Relaxed structures from a DFT study of these cases:
- Sn on Ga's site with added H near the interface of amorphous SiO2 on β-Ga2O3(-201)
- Sn on Ga's site near the interface of amorphous SiO2 on β-Ga2O3(-201)

They can include metastable forms and reference structures, such as a clean host or a free molecule. Learned potentials proposed many of the starting structures, and made any amorphous part.

A periodic cell (Ga59HO156Si33Sn, charge +2), relaxed in HSE06:
250
Lattice="10.5862 0 0 0.3246 10.5813 0 0 0 27.0751" pbc="T T T"
Ga 4.117 6.841 0.297
Ga 8.008 0.613 0.357
Ga 10.275 2.918 0.637
Ga 1.767 4.786 0.685
O 9.785 1.141 0.847
O 3.516 5.188 0.87
O 5.829 7.19 0.923
O 8.063 9.422 0.909
O 1.431 3.059 1.139
O 8.987 6.554 1.057
O 2.076 0.35 1.22
Ga 6.393 8.854 1.296
O 10.773 8.907 1.27
O 6.967 1.65 1.426
O 3.056 8.014 1.388
O 4.131 2.404 1.493
O 6.308 4.499 1.486
O 5.158 10.126 1.534
O 9.096 3.871 1.61
O 0.854 5.987 1.716
Ga 4.568 4.112 2.217
Ga 0.16 0.107 2.263
Ga 5.334 1.233 2.324
Ga 7.455 3.251 2.295
Ga 6.593 6.129 2.344
Ga 9.047 8.484 2.273
Ga 2.486 2.118 2.404
Ga 1.498 7.569 2.411
Ga 3.533 9.632 2.393
Ga 9.709 5.483 2.532
O 7.207 8.03 2.982
O 0.796 1.542 3.32
O 1.718 9.33 3.327
O 9.539 10.079 3.27
O 2.994 3.696 3.418
O 5.096 5.701 3.413
O 10.044 7.31 3.425
O 3.489 0.762 3.459
O 5.8 2.891 3.466
O 7.974 5.358 3.468
O 6.362 0.14 3.667
O 8.53 2.316 3.693
O 4.526 8.577 3.696
O 10.715 4.42 3.78
O 2.315 6.572 3.814
Ga 8.042 0.63 4.148
Ga 10.24 2.708 4.182
Ga 1.855 4.844 4.221
Ga 4.046 6.902 4.243
Ga 6.194 9.074 4.234
Ga 1.566 9.425 5.201
Ga 3.432 0.948 5.286
Ga 5.624 3.081 5.26
Ga 7.811 5.22 5.29
Ga 9.966 7.32 5.274
O 5.101 1.424 5.901
O 7.293 3.572 5.914
O 9.475 5.674 5.948
O 1.041 7.793 5.886
O 3.222 9.864 5.867
O 0.091 0.03 6.036
O 8.764 8.496 6.035
O 7.913 0.721 6.052
O 2.292 2.146 6.101
O 10.123 2.816 6.078
O 4.481 4.243 6.119
O 1.719 4.926 6.109
O 6.636 6.393 6.088
O 3.88 7.034 6.107
O 6.039 9.161 6.078
Ga 9.418 10.047 7.007
Ga 6.114 0.367 7.099
Ga 0.729 1.565 7.061
Ga 8.335 2.45 7.06
Ga 2.929 3.666 7.109
Ga 10.553 4.543 7.088
Ga 5.081 5.787 7.081
Ga 2.119 6.674 7.064
Ga 7.23 7.93 7.09
Ga 4.258 8.813 7.082
O 9.525 1.225 8.092
O 3.318 5.429 8.133
O 0.581 6.08 8.144
O 5.463 7.554 8.089
O 2.72 8.207 8.12
O 7.627 9.693 8.072
O 4.885 10.35 8.142
O 6.805 1.873 8.197
O 1.136 3.331 8.165
O 8.989 3.94 8.181
O 1.717 0.523 8.348
O 10.408 8.978 8.278
O 3.932 2.627 8.422
O 6.076 4.76 8.413
O 8.244 6.853 8.399
Ga 7.799 5.131 8.845
Ga 9.981 7.283 8.782
Ga 1.53 9.414 8.79
Ga 3.402 0.949 8.98
Ga 5.621 3.059 8.968
Ga 9.385 1.359 9.917
Ga 5.233 7.725 9.891
Ga 7.416 9.927 9.893
Ga 0.996 3.437 10.018
Ga 3.163 5.523 9.955
O 6.934 8.205 10.423
O 9.135 10.289 10.436
O 0.423 1.813 10.617
O 2.655 3.908 10.649
O 4.782 6.077 10.649
O 1.313 9.454 10.648
O 9.884 7.328 10.684
O 4.193 8.936 10.72
O 3.159 1.152 10.814
O 7.708 5.164 10.779
O 2.086 6.796 10.774
O 5.976 0.394 10.851
O 5.634 3.246 10.85
O 10.416 4.603 10.955
O 8.347 2.3 11.283
Sn 8.023 7.045 11.578
Ga 10.26 9.244 11.586
Ga 0.606 6.169 11.712
Ga 2.627 8.46 11.66
Ga 1.523 0.75 11.925
Ga 5.768 4.839 11.887
Ga 6.435 1.85 12.001
Ga 3.555 2.811 12.042
Ga 8.854 4.084 11.96
Ga 4.681 10.462 11.98
H 4.173 6.751 12.062
O 8.718 8.703 12.519
O 10.421 0.186 12.647
O 6.379 6.451 12.665
O 2.945 9.99 12.699
O 4.772 1.59 12.81
O 0.754 7.863 12.831
Ga 9.162 1.42 12.943
O 4.21 4.43 12.901
O 3.788 7.169 12.882
O 1.955 2.319 12.966
O 1.489 5.153 13.045
O 9.007 5.928 13.005
O 6.971 3.7 13.201
O 5.761 9.36 13.208
O 7.514 0.775 13.349
O 9.722 3.11 13.363
Ga 7.527 9.574 13.589
Ga 0.873 3.548 13.779
Ga 3.12 5.646 13.776
Ga 5.555 7.656 13.848
Si 8.48 6.534 14.503
O 7.448 7.823 14.535
Si 0.615 7.888 14.471
Si 6.987 3.847 14.87
O 1.743 6.847 15.031
O 0.883 9.382 14.956
O 9.849 7.201 15.067
O 7.814 5.232 15.204
O 4.726 7.272 15.379
O 7.649 2.52 15.519
O 5.501 3.981 15.535
O 0.747 4.229 15.467
O 9.255 0.377 15.625
O 3.155 5.141 15.715
Si 1.51 5.516 16.003
Si 0.487 10.436 16.123
O 1.138 1.144 16.307
Si 8.099 1.246 16.415
O 3.23 2.771 16.433
Si 4.193 4.053 16.471
Si 4.794 8.028 16.787
O 6.852 0.317 16.875
O 3.842 9.352 16.867
O 6.331 8.476 17.1
Si 2.109 1.996 17.321
O 0.931 6.018 17.378
O 0.514 9.535 17.442
O 8.89 1.723 17.717
O 4.488 4.536 17.979
O 4.221 7.088 17.978
Si 6.728 9.767 17.996
O 3.016 1.05 18.228
O 8.084 4.145 18.182
O 1.292 2.959 18.329
Si 3.779 10.102 18.322
O 9.122 6.425 18.706
Si 4.865 5.89 18.842
O 6.46 6.127 18.801
Si 10.738 6.292 18.787
O 5.342 10.099 18.816
Si 8.432 2.733 18.879
Si 0.967 9.215 18.968
O 7.966 9.495 19.003
Si 7.883 5.46 19.113
O 2.554 9.45 19.172
O 0.723 7.672 19.334
O 7.06 2.201 19.553
Si 0.614 3.449 19.737
O 0.538 5.06 19.724
O 10.503 10.114 19.818
O 9.709 2.837 19.853
O 4.296 5.902 20.345
Si 8.964 9.786 20.266
O 7.873 4.965 20.644
Si 6.909 1.561 21.048
O 8.048 0.435 21.097
O 1.407 3.067 21.059
O 5.447 0.912 21.25
O 9.09 8.552 21.302
O 3.295 10.303 21.726
Si 7.281 4.349 22.031
Si 4.38 5.594 21.958
O 7.309 2.732 22.077
Si 4.12 0.829 22.17
O 3.523 2.307 22.219
O 5.72 4.723 22.17
O 3.014 4.809 22.349
Si 2.322 3.351 22.358
O 0.875 8.81 22.527
Si 9.818 8.659 22.757
Si 2.153 9.794 22.822
O 4.513 6.883 22.929
O 8.254 4.923 23.17
O 1.182 0.599 23.308
O 9.266 10.003 23.492
O 9.323 7.345 23.56
O 4.577 0.492 23.679
O 1.436 3.116 23.718
O 3.055 9.203 24.019
Si 8.267 6.23 24.121
O 6.737 6.664 24.246
Si 0.9 1.738 24.389
Si 5.22 7.18 24.389
Si 4.396 9.899 24.644
O 9.908 1.61 24.731
O 5.503 8.757 24.698
Si 8.985 0.251 24.875
O 8.718 5.814 25.601
O 4.292 6.645 25.583
O 7.67 0.729 25.65
O 1.639 1.45 25.821
O 9.919 9.719 25.913
O 4.066 10.506 26.112
O 0.236 7.245 26.316
O 1.798 9.393 26.336
Si 2.246 0.193 26.655
O 10.711 4.652 26.723
Si 0.367 8.798 26.688
Si 9.786 6.058 26.757

A periodic cell (Ga59HO156Si33Sn, charge +2), relaxed in HSE06:
250
Lattice="10.5862 0 0 0.3246 10.5813 0 0 0 27.0751" pbc="T T T"
Ga 7.999 0.602 0.341
Ga 4.106 6.832 0.282
Ga 10.262 2.908 0.625
Ga 1.754 4.776 0.67
O 9.774 1.131 0.836
O 3.503 5.179 0.851
O 5.818 7.182 0.906
O 8.052 9.413 0.894
O 8.976 6.55 1.049
O 1.418 3.048 1.12
O 2.066 0.335 1.209
Ga 6.381 8.847 1.28
O 10.765 8.893 1.261
O 6.952 1.642 1.402
O 3.046 8.002 1.376
O 4.117 2.394 1.474
O 6.294 4.492 1.466
O 5.146 10.116 1.524
O 9.08 3.865 1.592
O 0.841 5.976 1.705
Ga 4.554 4.103 2.196
Ga 0.147 0.096 2.254
Ga 5.321 1.226 2.305
Ga 7.44 3.242 2.274
Ga 6.579 6.121 2.327
Ga 9.034 8.473 2.259
Ga 2.473 2.108 2.386
Ga 1.485 7.561 2.397
Ga 3.52 9.622 2.382
Ga 9.693 5.475 2.521
O 7.194 8.023 2.967
O 0.783 1.534 3.305
O 1.704 9.322 3.317
O 9.524 10.068 3.256
O 3.475 0.756 3.442
O 5.785 2.885 3.443
O 2.977 3.688 3.398
O 5.079 5.694 3.391
O 10.03 7.3 3.415
O 7.957 5.349 3.451
O 6.348 0.136 3.649
O 8.514 2.304 3.67
O 4.512 8.57 3.684
O 10.697 4.41 3.764
O 2.3 6.566 3.8
Ga 8.029 0.621 4.136
Ga 10.222 2.697 4.164
Ga 1.837 4.838 4.197
Ga 4.032 6.894 4.228
Ga 6.18 9.069 4.215
Ga 5.604 3.083 5.236
Ga 1.549 9.421 5.191
Ga 3.416 0.945 5.266
Ga 7.791 5.216 5.273
Ga 9.952 7.313 5.263
O 5.083 1.427 5.882
O 7.277 3.563 5.887
O 9.454 5.668 5.935
O 1.026 7.789 5.877
O 3.205 9.863 5.854
O 0.063 0.028 6.008
O 7.894 0.712 6.038
O 8.758 8.488 6.035
O 2.275 2.136 6.093
O 10.099 2.808 6.059
O 4.457 4.256 6.073
O 1.69 4.922 6.085
O 6.619 6.397 6.058
O 3.863 7.039 6.089
O 6.03 9.166 6.059
Ga 0.698 1.558 7.037
Ga 8.31 2.446 7.044
Ga 9.409 10.04 7.003
Ga 6.104 0.362 7.072
Ga 2.905 3.684 7.069
Ga 10.532 4.536 7.072
Ga 5.063 5.789 7.057
Ga 2.101 6.675 7.053
Ga 7.212 7.927 7.072
Ga 4.242 8.81 7.066
O 9.496 1.216 8.077
O 1.108 3.321 8.146
O 3.287 5.429 8.1
O 0.561 6.074 8.133
O 5.456 7.562 8.063
O 2.712 8.203 8.118
O 7.614 9.688 8.061
O 4.864 10.36 8.112
O 6.784 1.863 8.183
O 8.973 3.931 8.166
O 1.67 0.502 8.319
O 6.085 4.736 8.34
O 10.411 8.977 8.283
O 3.916 2.656 8.37
O 8.225 6.852 8.39
Ga 7.785 5.126 8.827
Ga 9.963 7.282 8.764
Ga 1.531 9.392 8.838
Ga 3.355 0.984 8.859
Ga 5.604 3.063 8.939
Ga 9.361 1.339 9.904
Ga 3.137 5.531 9.932
Ga 5.225 7.687 9.874
Ga 7.424 9.905 9.881
Ga 0.954 3.436 9.998
O 6.912 8.203 10.422
O 9.14 10.263 10.428
O 4.819 5.999 10.47
O 0.395 1.803 10.598
O 2.616 3.91 10.619
O 3.125 1.179 10.703
O 9.864 7.324 10.674
O 4.213 8.92 10.712
O 1.349 9.435 10.697
O 5.609 3.244 10.821
O 7.679 5.157 10.761
O 2.08 6.79 10.78
O 5.988 0.377 10.857
O 10.37 4.593 10.942
O 8.311 2.267 11.283
Sn 8.003 7.033 11.562
Ga 10.267 9.211 11.597
Ga 0.583 6.162 11.684
Ga 4.599 10.562 11.703
Ga 5.674 4.904 11.788
Ga 2.722 8.381 11.766
Ga 1.483 0.723 11.888
Ga 6.412 1.882 12.002
Ga 3.513 2.841 12.015
Ga 8.804 4.068 11.961
O 8.662 8.711 12.493
O 10.395 0.173 12.648
O 6.32 6.483 12.612
O 4.725 1.572 12.749
O 2.998 10.048 12.655
O 0.684 7.848 12.835
Ga 9.124 1.396 12.942
O 1.925 2.31 12.919
O 4.179 4.44 12.851
O 1.438 5.145 13.024
O 8.952 5.918 13.002
O 3.667 7.304 13.063
O 6.953 3.663 13.18
O 9.693 3.088 13.346
O 7.479 0.73 13.38
O 5.667 9.454 13.466
Ga 3.081 5.698 13.662
Ga 7.583 9.529 13.7
Ga 0.847 3.532 13.756
Ga 5.383 7.56 13.81
H 5.156 10.028 14.059
Si 8.427 6.524 14.494
O 7.382 7.809 14.499
Si 0.558 7.875 14.475
Si 6.957 3.826 14.847
O 0.855 9.374 14.939
O 1.653 6.835 15.054
O 9.767 7.229 15.068
O 7.763 5.222 15.188
O 0.718 4.192 15.447
O 7.636 2.515 15.517
O 5.467 3.942 15.494
O 4.85 7.171 15.47
O 9.232 0.359 15.614
O 3.125 5.14 15.65
Si 1.487 5.482 15.977
Si 0.471 10.423 16.111
O 1.123 1.129 16.293
Si 8.09 1.245 16.41
O 3.196 2.781 16.405
Si 4.157 4.069 16.421
Si 4.868 7.991 16.828
O 3.929 9.336 16.828
O 6.842 0.309 16.861
O 6.399 8.454 17.148
Si 2.1 1.985 17.301
O 0.926 5.94 17.378
O 0.5 9.519 17.428
O 8.89 1.702 17.712
O 4.462 4.556 17.929
O 4.246 7.12 18.043
Si 6.754 9.771 18.015
O 3.038 1.032 18.17
O 8.097 4.119 18.187
O 1.289 2.925 18.333
Si 3.808 10.089 18.283
O 9.127 6.403 18.714
Si 4.864 5.866 18.844
O 6.462 6.082 18.802
Si 10.745 6.258 18.781
O 5.359 10.101 18.815
Si 8.44 2.707 18.883
Si 0.984 9.191 18.944
O 8.001 9.525 19.01
Si 7.891 5.433 19.118
O 2.575 9.432 19.116
O 0.744 7.646 19.301
O 7.07 2.171 19.56
Si 0.618 3.424 19.74
O 0.536 5.035 19.737
O 10.545 10.092 19.82
O 9.715 2.804 19.857
O 4.298 5.843 20.345
Si 9.004 9.785 20.274
O 7.88 4.939 20.649
O 8.095 0.433 21.111
Si 6.931 1.534 21.059
O 1.415 3.04 21.057
O 5.478 0.867 21.265
O 9.111 8.538 21.294
O 3.312 10.271 21.719
Si 7.289 4.326 22.038
Si 4.386 5.563 21.962
O 7.317 2.71 22.087
Si 4.134 0.8 22.165
O 3.54 2.28 22.188
O 5.73 4.7 22.184
Si 2.337 3.321 22.352
O 3.024 4.779 22.36
O 0.889 8.78 22.525
Si 9.832 8.634 22.753
Si 2.165 9.767 22.815
O 4.514 6.865 22.915
O 8.265 4.899 23.174
O 1.192 0.573 23.294
O 9.279 9.977 23.488
O 9.332 7.32 23.552
O 4.57 0.482 23.683
O 1.454 3.085 23.712
O 3.062 9.18 24.017
Si 8.269 6.213 24.114
O 6.739 6.65 24.223
Si 0.909 1.71 24.377
Si 5.223 7.166 24.374
Si 4.399 9.88 24.643
O 9.916 1.589 24.716
O 5.512 8.742 24.685
Si 8.989 0.234 24.864
O 7.671 0.719 25.631
O 8.703 5.808 25.601
O 4.294 6.634 25.569
O 1.645 1.425 25.809
O 9.915 9.709 25.912
O 4.068 10.477 26.113
O 0.229 7.231 26.306
O 1.795 9.372 26.326
Si 2.246 0.17 26.648
O 10.699 4.642 26.711
Si 0.362 8.783 26.68
Si 9.776 6.048 26.751

A periodic cell (Ga59HO156Si33Sn, charge +1, net moment 1 μB), relaxed in HSE06:
250
Lattice="10.5862 0 0 0.3246 10.5813 0 0 0 27.0751" pbc="T T T"
Ga 7.996 0.605 0.348
Ga 4.105 6.839 0.289
Ga 10.259 2.911 0.634
Ga 1.754 4.777 0.675
O 9.773 1.133 0.833
O 3.504 5.18 0.841
O 5.819 7.188 0.904
O 8.047 9.414 0.891
O 1.419 3.047 1.113
O 8.974 6.559 1.051
O 2.064 0.334 1.208
Ga 6.379 8.851 1.299
O 10.765 8.896 1.259
O 6.943 1.651 1.393
O 3.041 8.008 1.371
O 4.112 2.395 1.47
O 6.29 4.494 1.459
O 5.14 10.12 1.52
O 9.07 3.878 1.577
O 0.834 5.989 1.686
Ga 4.553 4.103 2.199
Ga 0.147 0.095 2.257
Ga 5.317 1.228 2.31
Ga 7.437 3.246 2.275
Ga 6.576 6.121 2.325
Ga 9.033 8.473 2.259
Ga 2.471 2.11 2.389
Ga 1.484 7.562 2.403
Ga 3.521 9.623 2.392
Ga 9.689 5.481 2.526
O 7.195 8.022 2.965
O 9.523 10.069 3.246
O 0.782 1.538 3.296
O 1.706 9.323 3.314
O 3.475 0.757 3.441
O 5.781 2.886 3.438
O 2.973 3.693 3.389
O 7.953 5.348 3.444
O 5.074 5.695 3.383
O 10.033 7.302 3.411
O 6.355 0.126 3.63
O 8.521 2.298 3.646
O 10.706 4.403 3.737
O 4.524 8.56 3.671
O 2.308 6.557 3.785
Ga 8.029 0.62 4.137
Ga 10.221 2.699 4.167
Ga 1.837 4.836 4.208
Ga 4.035 6.892 4.239
Ga 6.184 9.067 4.226
Ga 5.596 3.088 5.238
Ga 1.546 9.422 5.197
Ga 3.414 0.943 5.274
Ga 7.781 5.228 5.274
Ga 9.944 7.322 5.267
O 3.211 9.854 5.835
O 5.087 1.423 5.861
O 7.278 3.564 5.856
O 9.457 5.666 5.903
O 1.027 7.784 5.858
O 0.057 0.033 5.99
O 7.894 0.718 6.023
O 10.098 2.813 6.047
O 6.603 6.412 6.037
O 8.745 8.503 6.01
O 2.268 2.141 6.076
O 4.445 4.262 6.064
O 1.68 4.925 6.081
O 3.853 7.04 6.09
O 6.026 9.169 6.058
Ga 0.696 1.558 7.036
Ga 8.305 2.457 7.033
Ga 9.402 10.045 7.004
Ga 6.1 0.366 7.077
Ga 2.897 3.683 7.077
Ga 10.52 4.547 7.076
Ga 5.057 5.794 7.065
Ga 2.088 6.68 7.063
Ga 7.207 7.935 7.076
Ga 4.231 8.811 7.08
O 9.5 1.22 8.049
O 6.78 1.876 8.147
O 1.106 3.322 8.132
O 8.961 3.947 8.139
O 3.271 5.426 8.093
O 0.542 6.09 8.122
O 5.447 7.561 8.063
O 2.693 8.21 8.11
O 7.616 9.698 8.055
O 4.852 10.365 8.087
O 1.677 0.493 8.301
O 6.094 4.729 8.309
O 8.233 6.851 8.34
O 10.41 8.976 8.267
O 3.919 2.644 8.357
Ga 7.783 5.143 8.839
Ga 9.949 7.294 8.793
Ga 3.357 0.975 8.881
Ga 5.606 3.063 8.935
Ga 1.519 9.398 8.861
Ga 9.366 1.353 9.876
Ga 3.124 5.528 9.935
Ga 5.234 7.67 9.893
Ga 7.418 9.914 9.894
Ga 0.963 3.428 9.993
O 4.815 5.969 10.43
O 6.93 8.197 10.384
O 9.138 10.278 10.417
O 0.416 1.786 10.564
O 2.628 3.893 10.602
O 3.113 1.152 10.709
O 7.694 5.205 10.74
O 9.841 7.341 10.688
O 4.202 8.909 10.696
O 1.323 9.428 10.711
O 5.928 0.412 10.758
O 5.621 3.243 10.801
O 2.069 6.791 10.772
O 10.394 4.616 10.892
O 8.347 2.345 11.16
Sn 7.977 7.083 11.634
Ga 10.224 9.227 11.64
Ga 0.566 6.18 11.681
Ga 4.615 10.531 11.734
Ga 5.667 4.881 11.784
Ga 2.723 8.374 11.773
Ga 1.482 0.706 11.878
Ga 8.819 4.1 11.892
Ga 6.397 1.864 11.976
Ga 3.496 2.825 12.019
O 6.261 6.481 12.532
O 10.394 0.197 12.649
O 8.627 8.746 12.552
O 4.704 1.571 12.732
O 2.988 10.034 12.659
Ga 9.111 1.437 12.837
O 4.16 4.429 12.839
O 0.667 7.841 12.845
O 1.907 2.306 12.91
O 1.431 5.15 13.012
O 8.958 5.875 12.984
O 3.678 7.3 13.052
O 7.462 0.821 13.173
O 6.919 3.676 13.156
O 9.686 3.116 13.291
O 5.682 9.441 13.41
Ga 3.08 5.706 13.642
Ga 0.83 3.538 13.732
Ga 5.432 7.565 13.813
Ga 7.681 9.607 13.967
H 5.171 9.97 14.042
Si 8.432 6.417 14.505
O 7.321 7.586 14.475
Si 0.533 7.85 14.483
Si 6.961 3.766 14.819
O 0.845 9.345 14.96
O 1.647 6.82 15.055
O 9.758 7.172 15.071
O 7.865 5.076 15.209
O 0.728 4.172 15.44
O 7.588 2.428 15.484
O 5.48 3.945 15.492
O 4.779 7.231 15.46
O 9.286 0.386 15.674
O 3.13 5.126 15.656
Si 1.492 5.464 15.969
Si 0.501 10.408 16.131
O 1.189 1.087 16.329
Si 8.093 1.22 16.426
O 3.23 2.771 16.447
Si 4.176 4.072 16.421
Si 4.841 8.02 16.826
O 3.911 9.371 16.874
O 6.849 0.335 16.975
O 6.378 8.465 17.154
Si 2.134 1.972 17.333
O 0.931 5.917 17.379
O 0.525 9.5 17.45
O 8.891 1.745 17.711
O 4.493 4.573 17.927
O 4.239 7.135 18.05
Si 6.748 9.754 18.053
O 8.075 4.141 18.208
O 3.063 1.049 18.25
O 1.293 2.914 18.345
Si 3.813 10.096 18.339
O 9.142 6.407 18.73
Si 4.872 5.886 18.84
O 6.47 6.123 18.829
Si 10.76 6.249 18.779
Si 8.432 2.726 18.886
O 5.36 10.07 18.879
Si 0.994 9.178 18.963
Si 7.892 5.456 19.133
O 7.991 9.47 19.051
O 2.576 9.439 19.169
O 0.767 7.628 19.314
O 7.072 2.183 19.58
Si 0.617 3.421 19.742
O 0.55 5.032 19.745
O 10.542 10.07 19.838
O 9.707 2.822 19.867
O 4.306 5.844 20.346
Si 9.001 9.766 20.29
O 7.882 4.962 20.667
O 8.101 0.428 21.119
Si 6.946 1.538 21.072
O 1.407 3.036 21.068
O 5.493 0.874 21.292
O 9.112 8.527 21.322
O 3.324 10.276 21.733
Si 7.296 4.331 22.046
Si 4.393 5.563 21.958
O 7.335 2.714 22.101
Si 4.142 0.809 22.176
O 3.544 2.288 22.188
O 5.732 4.695 22.196
Si 2.338 3.325 22.351
O 3.027 4.783 22.359
O 0.896 8.78 22.54
Si 9.84 8.634 22.772
Si 2.171 9.771 22.821
O 4.52 6.864 22.916
O 8.269 4.902 23.189
O 1.194 0.578 23.294
O 9.288 9.983 23.497
O 9.341 7.323 23.578
O 4.563 0.501 23.702
O 1.463 3.089 23.718
O 3.067 9.183 24.023
Si 8.273 6.215 24.13
O 6.742 6.654 24.23
Si 0.919 1.713 24.381
Si 5.227 7.172 24.374
Si 4.404 9.884 24.648
O 9.927 1.594 24.723
O 5.522 8.751 24.667
Si 8.995 0.241 24.873
O 7.676 0.729 25.634
O 8.7 5.805 25.615
O 4.295 6.652 25.571
O 1.663 1.422 25.805
O 9.915 9.713 25.917
O 4.073 10.466 26.123
O 0.225 7.236 26.3
O 1.793 9.374 26.32
Si 2.25 0.165 26.653
O 10.702 4.645 26.707
Si 0.362 8.785 26.683
Si 9.781 6.05 26.761
